Calculated properties

amorphous In61Ga26Sn13 oxide; r²SCAN+rVV10 (remark: a learned potential made the glass); harmonic vibrational heat capacity per unit mass at 100 K 0.170 J/(g K); harmonic vibrational heat capacity per unit mass at 150 K 0.248 J/(g K); harmonic vibrational heat capacity per unit mass at 200 K 0.309 J/(g K); harmonic vibrational heat capacity per unit mass at 250 K 0.353 J/(g K); harmonic vibrational heat capacity per unit mass at 300 K 0.386 J/(g K); harmonic vibrational heat capacity per unit mass at 400 K 0.426 J/(g K)
amorphous Si79Zr16Al5 oxynitride with 46% N; r²SCAN+rVV10 (remark: a learned potential made the glass; this method failed its lab check; its conductivities tend to be low); κ at 300 K in the Allen-Feldman model 0.990 W m-1 K-1; α(300 K) 0.491 mm²/s